Computed values

InGaZnO4 (R3m) with Sn on 6.25% of the In sites (7.7×10²⁰ cm⁻³), crystal with Ga and Zn in separate layers, periodic array of neutral dopants, at the undoped r2SCAN lattice, no spin-orbit coupling; TASK on r2SCAN geometries (remark: not checked against measurements); free-electron density normalized to the dopant density (n/N<sub>dop</sub>): 1
clean (111) facet of Cu, trichloro(cyclopentadienyl)hafnium adsorbed on a full inhibitor layer of butanethiol (bound by BuSH → C4H9S* + ½ H2; 6.1 per nm²), less one molecule per cell,, 1.48 nm² supercell, gas pressure 10 Pa; transition-state theory on optB88-vdW//r2SCAN+rVV10 (remark: not checked against measurements; with estimated vibrations); log10 of the equilibrium fractional coverage by the intact molecule at 250 °C, ignoring reactions: -7.4
PhSH adsorbed on β-Si3N4(0001) with 6.0 F and 6.0 NH per nm², coverage 0.67 per nm², intact; r2SCAN+rVV10; net Bader charge of the adsorbate: 0.05 e; VL shift upon adsorption: -0.11 eV
interstitial H near the interface of amorphous HfO2 on amorphous InGa3Zn2O8, 6.0 Å into the amorphous HfO2 from interface 2, bonded to 1 O at charge +1, bonded to 2 Hf at charge -1; HSE06 hybrid DFT (remark: one site in one model; a metastable level; this method missed its lab check); 0/-1 trap level above the valence band edge of amorphous InGa<sub>3</sub>Zn<sub>2</sub>O<sub>8</sub>: 1.73 eV; trap level (0/-1) below E<sub>C</sub> of a-InGa<sub>3</sub>Zn<sub>2</sub>O<sub>8</sub>: 1.13 eV; 0/-1 trap level above the valence band edge of amorphous HfO<sub>2</sub>: 1.62 eV; trap level (0/-1) below E<sub>C</sub> of a-HfO<sub>2</sub>: 3.93 eV
formation of MoHI(CO)₅ from Mo(CO)₅ and HI by gas-phase oxidative addition; PW6B95-D3(BJ)//ωB97X-D3(BJ) (remark: the same calculation in ωB97M-V missed its lab check on transition metals' reaction enthalpies); ΔH of reaction at 298 K: -94.4 kJ/mol
gas-phase dissociative ionization e⁻ + Al(C5Me5)Me2 → AlMe2⁺ + C5Me5 + 2 e⁻; ωB97M-V//ωB97X-D3(BJ) (remark: not checked against measurements); thermochemical threshold at 0 K: 9.39 eV
polar orthorhombic Hf<sub>0.5</sub>Zr<sub>0.5</sub>O<sub>2</sub> (space group Pca2₁), film orientation (111), biaxial strain 0%, one Hf<sub>16</sub>Zr<sub>16</sub>O<sub>64</sub> SQS, switching path: uniform, via tetragonal; r2SCAN+rVV10; mean anion shift relative to the cation sublattice: 0.575 Å; path-averaged dynamical charge of the anion: -1.96 e
aqueous cleavage of the Hf-O bond of Hf(OH)3-OTi(OH)3 (a cluster model of doped or mixed HfO2) by F⁻, 3 additional explicit water molecules, 1 M etchant, pathway in which the metal first binds the incoming group; ωB97M-V/SMD//B3LYP-D4 (remark: this method missed its lab check; includes the metal's uptake of water; the metal may hold too few waters; forms with a further bridge, which can be much lower, were left out); ΔE<sub>elec</sub> of the product complex vs. separated reactants: -135.3 kJ/mol
OH-terminated α-cristobalite SiO<sub>2</sub>(101) bearing 4.9 single Si–OH groups per square nanometer, C atom (bonded to H and 2 C; one of 4 alike) of intact adsorbed ScCp3, coverage 0.61 × 10¹⁴ cm⁻²; r2SCAN on r2SCAN+rVV10 geometries (remark: partly dissociated, with a bond stretched by over 18%); Bader charge on C in the ground state: -0.04 e; Bader charge on C in the core-hole state, including the charge of the hole: -1.26 e; Bader electrons gained by the adsorbate upon core-hole creation (overestimates the charge transfer): 0.08; spread of the C 1s initial-state shifts across like atoms (highest minus lowest): 0.14 eV
Ir [Fm-3m], Ag on Ir's site; r2SCAN meta-GGA (remark: not checked against measurements); E<sub>sol</sub>(Ag) vs. bulk Ag: 1.56 eV
Pca2₁ HfO<sub>2</sub> with an uncompensated oxygen-vacancy concentration of 1.56% of the O sublattice, Hf<sub>32</sub>O<sub>63</sub> periodic cell, no epitaxial constraint, relaxed lattice; r2SCAN+rVV10; effective number of nearest neighbors of Hf: 6.7; average bond length of Hf: 2.130 Å; effective number of nearest neighbors of O: 3.4; average bond length of O: 2.129 Å
reaction Cu(PH<sub>3</sub>)(g) → Cu(g) + PH<sub>3</sub>(g); CCSD(T)//ωB97X-D3(BJ) (remark: not checked against measurements); bond dissociation energy (BDE) at 0 K: 0.48 eV
gas-phase oxidative addition Cu(hfac) + SiH4 → CuH(SiH3)(hfac), hfac: hexafluoroacetylacetonate; ωB97X-D3(BJ) (remark: a species has a lower, rearranged form; a species is a high-lying triplet, not what would really form); Hirshfeld charge of the copper atom in the product: 0.50 e
the gas-phase ligand exchange Zn(C2H5)2 + Si2H6 → ZnH(C2H5) + CH3CH2SiH2SiH3; ωB97M-V//ωB97X-D3(BJ); quantum tunnelling correction factor at 100 °C from the Eckart model for the highest transition state: 1.1; quantum tunnelling correction factor at 200 °C from the Eckart model for the highest transition state: 1.1; quantum tunnelling correction factor at 300 °C from the Eckart model for the highest transition state: 1; quantum tunnelling correction factor at 400 °C from the Eckart model for the highest transition state: 1
cubic RuAl [Pm-3m, No. 221], Ru<sub>Al</sub> defect; PBEsol + dilute-defect thermodynamics (remark: not checked against measurements); low-temperature effective formation energy at exact stoichiometry: 1.14 eV
4H-SiC, Mo<sub>Si</sub> defect, 4H structure, k site of the Si sublattice, charge state 0, 2S = 2, directional average; r2SCAN + T-matrix and Boltzmann transport (remark: this method missed its lab check; leaves out scattering by the defect's spin or reorientation); k<sub>L</sub> (300 K, defect conc. 1e17 cm⁻³): 425 W m⁻¹ K⁻¹; k<sub>L</sub> (300 K, defect conc. 1e18 cm⁻³): 398 W m⁻¹ K⁻¹; k<sub>L</sub> (300 K, defect conc. 1e19 cm⁻³): 311 W m⁻¹ K⁻¹; lattice contribution to the thermal conductivity at 300 K with 1 × 10²⁰ defects per cm³: 171 W m⁻¹ K⁻¹
HfZrO4 [Pc], Al on Hf's site next to C on O's site, polar orthorhombic phase, Hf and Zr in alternate (001) planes, charge +3, on the O site with 2 Hf at 2.04 to 2.13 Å and 1 Zr at 2.17 Å; r2SCAN meta-GGA (remark: such values missed their lab check, which had only other elements); initial-state Zr 3d core-level binding-energy shift relative to the perfect crystal (single atom 3.5 Å from the defect center, lower value of the 2 inequivalent sites at that distance): 0.45 eV; initial-state Zr 3d core-level binding energy shift relative to the pristine crystal for an atom 3.5 Å from the defect center (higher value of 2 inequivalent site types at that distance): 0.59 eV; initial-state chemical shift of the hafnium 4f binding energy for one atom 3.6 Å from the centre of the defect, referenced to the perfect lattice: 0.37 eV; initial-state contribution to the Zr 3d XPS binding-energy shift from the pristine crystal, averaged over 2 atoms 3.7 Å from the defect centre: 0.74 eV; initial-state chemical shift of the zirconium 3d binding energy for one atom 6.0 Å from the centre of the defect, referenced to the perfect lattice: 0.62 eV
amorphous indium gallium zinc oxide with an atomic ratio of In:Ga:Zn = 1:1:4, O atom (bonded to 3 Zn; 3.14 Å from the defect) at an O vacancy holding two H (charge 0; as two H on metals; the missing O was bonded to 4 Zn; nearest metals Zn at 1.9 Å, Zn at 2.0 Å, Zn at 2.1 Å, Zn at 2.1 Å and Zn at 3.7 Å); r2SCAN meta-GGA (remark: not checked against measurements; a learned potential made the glass; includes a lasting rearrangement of the glass; with the core hole its sign may differ); O 1s XPS binding energy shift (initial-state approximation) referenced to the mean of all O sites in the defect-free film: -0.53 eV; defect-induced initial-state shift in the O 1s binding energy of the same atom: -0.05 eV
gaseous Ti(NMe2)2(OH)2, name: bis(dimethylamido)dihydroxotitanium; PBE0-D3(BJ)//ωB97X-D3(BJ) (remark: not checked against measurements); vertical ionization potential: 7.72 eV; adiabatic IE: 6.81 eV; EA_ad: 0.30 eV; vertical electron detachment energy of the anion: 0.87 eV
H<sub>2</sub>O<sub>2</sub> + SiH(GeH<sub>3</sub>)(SiH<sub>3</sub>)<sub>2</sub> → H<sub>2</sub>O + Si(OH)(GeH<sub>3</sub>)(SiH<sub>3</sub>)<sub>2</sub> (in water), in pure water, 1 M undissociated molecules, continuum solvation only; DLPNO-CCSD(T)/CBS//B3LYP-D4 plus ωB97M-V/SMD solvation (remark: checked against only a few measurements); Gibbs free energy of reaction at 25 °C: -403.5 kJ/mol
unsupported 6-cation-layer ZrO<sub>2</sub> (100) slab cleaved from the monoclinic P21/c phase, per face and per 28 Å² cell: 1 O exchanged, each for 2 Cl; r2SCAN+rVV10 (remark: not checked against measurements); effective coordination number in cation layer 1 from the surface, averaged over both faces: 6.2; effective coordination number in cation layer 2 from the surface, averaged over both faces: 6.7; effective coordination number in cation layer 3 from the surface, averaged over both faces: 6.7
the gas-phase ligand exchange InF3 + Si2H6 → InHF2 + SiH3SiH2F; PBE0-D3(BJ)//ωB97X-D3(BJ) (remark: not checked against measurements); activation enthalpy at 298 K relative to the separated reactants on the singlet surface: -14.1 kJ/mol
transition state in the aqueous oxidation of the Si-H bond of Si(GeH3)2(SiH3)-H (a cluster model of SiGe) by peracetic acid, 3 further explicit waters, etchant at 1 mol/L, one-step oxidation; at this point: Si-O forms, H-O forms, Si-H breaks, O-O breaks and H transfer; ωB97M-V/SMD//B3LYP-D4 (remark: probably too high, as this functional overestimates saddles with a long O-O bond); bond order (Wiberg) of the Si–H linkage to the departing fragment: 0.63; IAO-derived charge of the silicon center: 0.13 e; leaving-hydrogen IAO charge: 0.01 e; Wiberg index of the developing Si···O bond: 0.12
CHF<sub>2</sub>(a) → CF<sub>2</sub>(a) + H(a) on the Rh(111) facet; rev-vdW-DF2 (remark: not checked against measurements); reaction energy with each species adsorbed separately: -0.39 eV
the gas-phase dissociative ionization e⁻ + (COF)2 → CFCFO⁺ + O + 2 e⁻, parent molecule: oxalyl fluoride; B2GP-PLYP-D3(BJ)//ωB97X-D3(BJ) (remark: this method's mean absolute error is over its lab check's limit); thermochemical threshold at 0 K: 17.98 eV
product complex for the gas-phase protonolysis reaction RhCl₃ + HI → RhCl₂I + HCl, spin singlet; ωB97X-D3(BJ) (remark: a ground state's spin is unsure); entropy relative to the separated reactants at 298 K and 1 bar: -129.0 J/(mol K)
bare CoSi2(111), ending in a Si-Co-Si trilayer, C atom (in C4H10AlO; bonded to H, O and 2 C) of reacted AlMe2(OiPr) (split into C4H10AlO (on Co and Si) and CH3 (on Si)), coverage 0.91 per nm²; RPBE ΔSCF on r2SCAN+rVV10 geometries (remark: not checked against measurements; other products may be lower); core-level C 1s binding-energy shift (relative to C bonded to H, O and 2 C in gaseous AlMe2(OiPr), after adding the adsorbate-free surface's work function): -0.31 eV
layered hexagonal phase of AlN with an yttrium cation fraction of 8.33%, constrained to stay flat, zero external stress, random alloy modelled by one Al<sub>44</sub>Y<sub>4</sub>N<sub>48</sub> SQS; DFT-LDA (remark: not checked against measurements); relative energy (wurtzite phase = 0): 174.3 meV per formula unit
monoclinic MoO<sub>2</sub>Cl<sub>2</sub> [Cc, No. 9]; optB88-vdW//rev-vdW-DF2 (remark: not checked against measurements; has imaginary modes); E<sub>f</sub> (from solid Mo and O₂ gas and Cl₂ gas): -1.7 eV atom⁻¹
reaction between surface-bound H<sub>2</sub> and Cl that leaves HCl and H adsorbed on a PtSi(011) surface terminated by silicon (axis lengths b < a < c); RPBE//rev-vdW-DF2 (remark: not checked against measurements); reaction energy with each species adsorbed separately: 0.74 eV
a-In-Ga-Zn-O with an In:Ga:Zn atomic ratio of 1:3:6; r2SCAN meta-GGA (remark: a learned potential made the glass); average In-O bond length: 2.172 Å; average Ga-O bond length: 1.871 Å; average Zn-O bond length: 2.006 Å; average number of nearest neighbors per In atom: 5.34; average number of nearest neighbors per Ga atom: 4.15; average number of nearest neighbors per Zn atom: 4.13
single Co atom on suspended graphene with a one-ring pore (six C atoms removed) and N substituted at its 6 rim sites; RPBE on r2SCAN+rVV10 geometries (remark: the same calculation in r2SCAN+rVV10 missed its lab check); −ΔE<sub>ads</sub> at the most stable site, relative to the free atom: 3.65 eV; lowest-energy-site energy with respect to an adatom on the pristine monolayer: -3.51 eV